First-principles data

| compound | space group | system | theory | remark | result |
|---|---|---|---|---|---|
| rhombohedral HgZn4S2Se3 | R3m | -2.4% isotropic strain within the (10-10) plane | SevenNet-l3i5 (machine-learned potential) | - | E_strain 7.813 meV atom⁻¹; avg. in-plane stress (+ = tension) -2.248 GPa |
| rhombohedral CdHgS2 | R3m | +1.5% isotropic strain within the (10-10) plane | SevenNet-l3i5 (machine-learned potential) | - | E_strain 2.543 meV atom⁻¹; avg. in-plane stress (+ = tension) 1.017 GPa |
| Rb4O8ICl3 | Imm2 | -1% uniaxial strain along [010] | PET-OMAD-S (machine-learned potential) | - | E_strain 0.174 meV atom⁻¹; uniaxial tensile stress (negative in compression) -0.261 GPa |
| trigonal Sn2PtTe6 | P-3m1 | -3.6% isotropic strain within the (10-10) plane | rev-vdW-DF2 | doubtful | E_strain 17.05 meV atom⁻¹ |
| chalcopyrite AgAlSe2 | I-42d | -0.5% biaxial strain in the (001) plane | PBEsol | - | E_strain 0.218 meV atom⁻¹; avg. in-plane stress (+ = tension) -0.281 GPa |
| monoclinic HfZrTi2Si8 | Pm | +1.6% isotropic strain within the (100) plane | SevenNet-l3i5 (machine-learned potential) | - | E_strain 4.722 meV atom⁻¹; avg. in-plane stress (+ = tension) 3.030 GPa |
| Ti2NbCo6Ni3 | R3m | +0.5% biaxial strain in the (11-20) plane | HSE06 | - | E_strain 0.805 meV atom⁻¹; avg. in-plane stress (+ = tension) 2.243 GPa |
| SnHg3S4 | P-43m | +2% biaxial strain in the (001) plane, other dimensions held | r2SCAN+SOC | - | E_strain 7.251 meV atom⁻¹; avg. in-plane stress (+ = tension) 2.020 GPa |
| tetragonal Ni6CuAgGa4 | I4/mmm | +2% isotropic strain within the (100) plane | PET-MAD-S 1.6 (machine-learned potential) | - | E_strain 7.716 meV atom⁻¹; avg. in-plane stress (+ = tension) 4.900 GPa |
| orthorhombic BaSi2 | - | +3.6% isotropic strain within the (100) plane | r2SCAN | doubtful | E_strain 13.81 meV atom⁻¹ |
| rhombohedral Ba2TlNbO6 | R-3 | -0.8% uniaxial deformation along [0001] | PBEsol | - | E_strain 0.451 meV atom⁻¹; uniaxial tensile stress (negative in compression) -1.237 GPa |
| monoclinic Zr4PSe5 | C2/m | +0.8% isotropic strain within the (001) plane | PET-OMat-S (machine-learned potential) | - | E_strain 1.155 meV atom⁻¹; avg. in-plane stress (+ = tension) 0.975 GPa |
| trigonal In2Al4As3P3 | P3m1 | -1.5% isotropic strain within the (0001) plane | PET-OMAD-S (machine-learned potential) | - | E_strain 4.816 meV atom⁻¹; avg. in-plane stress (+ = tension) -2.255 GPa |
| orthorhombic Hf3PbO | Cmcm | -2% isotropic strain within the (010) plane | PET-OMAD-S (machine-learned potential) | - | E_strain 10.10 meV atom⁻¹; avg. in-plane stress (+ = tension) -4.413 GPa |
| tetragonal PtS | P42/m | +1% isotropic strain within the (100) plane | PBEsol | - | E_strain 2.177 meV atom⁻¹; avg. in-plane stress (+ = tension) 2.108 GPa |
| tetragonal Sr2Pd3CuBi4 | P-4m2 | -2.4% uniaxial deformation along [100] | HSE06 | doubtful | E_strain 0.730 meV atom⁻¹ |
| trigonal Mo3Co2NiSi3 | P3m1 | [1-100] axis strained by +2%, remaining dimensions unchanged | PET-OMat-S (machine-learned potential) | - | E_strain 3.605 meV atom⁻¹; uniaxial tensile stress (negative in compression) 4.002 GPa |
| cubic Mg6SnO8 | Fm-3m | +1.5% isotropic strain within the (001) plane | r2SCAN | - | E_strain 3.354 meV atom⁻¹; avg. in-plane stress (+ = tension) 3.658 GPa |
| orthorhombic RuIrO4 | Cmmm | +2% uniaxial deformation along [010] | r2SCAN | doubtful | E_strain 5.339 meV atom⁻¹ |
| Pd2Pt6Si | Immm | -1% uniaxial strain along [010] | PET-MAD-S 1.6 (machine-learned potential) | - | E_strain 0.588 meV atom⁻¹; uniaxial tensile stress (negative in compression) -1.320 GPa |
| orthorhombic Ag2CuAl5 | Cmmm | -2.25% biaxial strain in (010), no Poisson relaxation | EAM (force field) | - | E_strain 12.70 meV atom⁻¹; avg. in-plane stress (+ = tension) -5.833 GPa |
| Sb2AsS2 | C2/m | +4.5% biaxial strain in the (100) plane | rVV10 | - | E_strain 21.52 meV atom⁻¹; avg. in-plane stress (+ = tension) 2.819 GPa |
| tetragonal CdHfF6 | P4/mmm | -2.25% isotropic strain within the (001) plane | PBEsol | - | E_strain 16.46 meV atom⁻¹; avg. in-plane stress (+ = tension) -6.072 GPa |
| fluorite-type PtAl2 | - | [111] axis strained by +2%, remaining dimensions unchanged | EAM (force field) | - | E_strain 1.381 meV atom⁻¹; uniaxial tensile stress (negative in compression) 1.067 GPa |
| tetragonal Fe3B | I-42m | -2.4% isotropic strain within the (100) plane | HSE06 | doubtful | E_strain 7.938 meV atom⁻¹; avg. in-plane stress (+ = tension) -5.332 GPa |
| tetragonal TiNi4Al5 | P4/mmm | +1% isotropic strain within the (001) plane | MEAM (force field) | doubtful: it relaxed to a cell whose proportions differ from the given one's by over 8% | E_strain 1.288 meV atom⁻¹; avg. in-plane stress (+ = tension) 1.659 GPa |
| tetragonal La2Cu3ZnSn4 | P-4m2 | +1.5% isotropic strain within the (001) plane | PET-OMat-S (machine-learned potential) | - | E_strain 2.000 meV atom⁻¹; avg. in-plane stress (+ = tension) 0.978 GPa |
| Ti4CoAl3 | Cm | +1% biaxial strain in the (001) plane, other dimensions held | PET-OMat-S (machine-learned potential) | - | E_strain 2.437 meV atom⁻¹; avg. in-plane stress (+ = tension) 2.450 GPa |
| Na2SiMoN4 | I-4 | +4.5% biaxial strain in the (001) plane, other dimensions held | PBEsol | - | E_strain 26.46 meV atom⁻¹; avg. in-plane stress (+ = tension) 6.174 GPa |
| Pb2FeTaO6 | P4/mmm | -3.6% biaxial strain in the (110) plane, other dimensions held | PBEsol | not the ground state; doubtful | E_strain 31.96 meV atom⁻¹; avg. in-plane stress (+ = tension) -12.44 GPa |
| tetragonal Cd3Hg2S3Te2 | I-4m2 | +2.4% uniaxial deformation along [001] | SOGGA11 | - | E_strain 1.371 meV atom⁻¹; uniaxial tensile stress (negative in compression) 0.687 GPa |
| trigonal CaSnTeO6 | P312 | [1-100] axis strained by +3%, remaining dimensions unchanged | MACE-MPA-0 (machine-learned potential) | - | E_strain 8.367 meV atom⁻¹; uniaxial tensile stress (negative in compression) 6.230 GPa |